Computed values

We ran r2SCAN+rVV10 on a surface N atom (bonded to 3 Ti, and to Ti of the adsorbate; level with the adsorbate-free surface's top heavy atom) beside the adsorbed product of the step N-Ti(NEtMe)3* + NH3 → N-Ti(NH2)(NEtMe)2* + HNEtMe (earlier: Ti(NEtMe)4 binds at N-H and loses NEtMe as HNEtMe) on TiN(111) slab capped by a complete layer of NH in place of the next N plane (coverage 1.08 per nm²) (remark: an idealized termination; the product may have lower forms) and found that its shortest bond length N-Ti is 1.98 Å, its longest bond length N-Ti is 2.01 Å and its bond length N-Ti (to the adsorbate) is 2.08 Å.